compound	system	theory	remark	result
gaseous GeMeBr3	name: tribromo(methyl)germane	PBE0-D3(BJ)//ωB97X-D3(BJ)	not checked against measurements	vertical ionization energy 10.11 eV; adiabatic ionization energy 9.74 eV; vertical electron affinity 0.42 eV; adiabatic electron affinity 1.64 eV; anion vertical detachment energy 3.01 eV
gaseous TiCl3(NC4H8)	name: trichloro(pyrrolidino)titanium	ωB97M-V//ωB97X-D3(BJ)	not checked against measurements	vertical ionization energy 9.11 eV; vertical electron affinity 1.68 eV; adiabatic electron affinity 2.29 eV; anion vertical detachment energy 2.77 eV
gaseous FeO(OH)	name: hydroxooxoiron	r2SCAN-D4//ωB97X-D3(BJ)	not checked against measurements; a ground state's spin is unsure	vertical ionization energy 10.07 eV; vertical electron affinity 1.84 eV; adiabatic electron affinity 1.93 eV
gaseous As(OEt)3	name: triethoxyarsine	ωB97M-V//ωB97X-D3(BJ)	not checked against measurements	vertical ionization energy 9.41 eV; adiabatic ionization energy 8.72 eV
gaseous MnCl(CO)	name: carbonylchloromanganese	B2GP-PLYP-D3(BJ)//ωB97X-D3(BJ)	not checked against measurements; spin-contaminated	vertical ionization energy 7.35 eV; adiabatic ionization energy 6.83 eV; vertical electron affinity 1.03 eV
gaseous Zn(OMe)	name: methoxozinc	PBE0-D3(BJ)//ωB97X-D3(BJ)	not checked against measurements	vertical ionization energy 8.47 eV; vertical electron affinity 1.41 eV; adiabatic electron affinity 1.60 eV; anion vertical detachment energy 1.76 eV
gaseous CrO2Cl2	name: dichlorodioxochromium	B2GP-PLYP-D3(BJ)//ωB97X-D3(BJ)	not checked against measurements; the double hybrid and the other functionals disagree; spin-contaminated	vertical ionization energy 14.96 eV; adiabatic ionization energy (the cation is rearranged) 13.94 eV; vertical electron affinity 1.69 eV; adiabatic electron affinity 1.48 eV; anion vertical detachment energy 1.48 eV
gaseous Ga(CF3)	name: (trifluoromethyl)gallium	r2SCAN-D4//ωB97X-D3(BJ)	this method's mean absolute error is over its lab check's limit	vertical ionization energy 8.94 eV